Computed values

Compound & Symmetry & Case & Theory & Remark & Result \\
\hline
C$_{4}$SiTa$_{2}$Ti & P3m1 & ε$_{biax}$ = -2% in the (10$\bar{1}$0) plane & r2SCAN & - & cell length c 10.55 Å; calculated density 7.996 g/cm^3; mean nearest-neighbor separation 1.979 Å; minimum first-shell coordination distance d$_{min}$ of Si 1.878 Å; maximum first-shell bond length around silicon 2.003 Å; relative change in the (10$\bar{1}$0) interplanar spacing 1.969 % \\
Sc4Pd2AgIn & R-3m, no. 166 & (11-20) in-plane biaxial strain of +1% & r2SCAN & - & cell length c 23.80 Å; calculated density 6.478 g/cm^3; mean nearest-neighbor separation 2.892 Å; minimum first-shell coordination distance d$_{min}$ of Sc 2.868 Å; maximum first-shell bond length around scandium 3.387 Å; relative change in the (11$\bar{2}$0) interplanar spacing -1.064 % \\
BaHfO$_{6}$P$_{2}$ & R$\bar{3}$ & - & r2SCAN & doubtful: two programs disagree under PBEsol & cell length c 20.31 Å \\
Ba$_{2}$BiO$_{6}$Ta & R$\bar{3}$ & ε_[11$\bar{2}$0] = -0.8%, uniaxial & PBEsol & doubtful: the cells may differ in a second way, such as a distortion that only some of them made, so their differences needn't come from the stated change & cell length c 14.68 Å; calculated density 8.121 g/cm^3; mean nearest-neighbor separation 2.161 Å; minimum first-shell coordination distance d$_{min}$ of Ta 1.995 Å; maximum first-shell bond length around tantalum 1.997 Å; average transverse strain 0.434 % \\